| formula | symmetry | theory | result |
|---|---|---|---|
| Ca3Ce2PaP6 | C2/m | r2SCAN | magnetisation 0.039 T; spin polarisation at Fermi level 100 % |
| TiNi6In | P4/mmm | r2SCAN | interband ε2 (3 eV) 14; interband ε2 (5 eV) 6.4 |
| Sr2Rh3 | Cmce | r2SCAN | absorption of a small sphere in water (400 to 700 nm) 15 μm²/μm³; absorption of a small sphere in water (700 to 1350 nm) 4.1 μm²/μm³ |
| PbScO2F | P4mm | HSE06 | calculated least direct gap 3.84 eV; calculated band gap with spin-orbit coupling 3.38 eV; calculated least direct gap with spin-orbit coupling 3.55 eV |
| Fr2InAmI6 | Fm-3m | HSE06 | calculated band gap 0.00 eV |
| Hf3ZrSb2As2 | P3m1 | r2SCAN | shear modulus 64.1 GPa; Young's modulus 163 GPa; Poisson ratio 0.27; density 9.69 g/cm³; hydrostatic bulk modulus 118 GPa; universal anisotropy index 1.1 |
| CsCrNpS4 | P-1 | r2SCAN+rVV10 | calculated least direct gap 0.46 eV; calculated band gap with spin-orbit coupling 0.26 eV |
| KPbPS4 | Pnma | r2SCAN+rVV10 | distance to the next valence band 0.00 eV |